Computed values

crystal	symmetry	method	formation energy per atom [eV atom⁻¹]
silver cadmium aluminum telluride AgCd$_{2}$AlTe$_{4}$	I$\bar{4}$2m	r2SCAN+rVV10	-0.5
lanthanum nickel tin antimonide LaNi$_{2}$SnSb	P4/nmm	r2SCAN meta-GGA	-0.7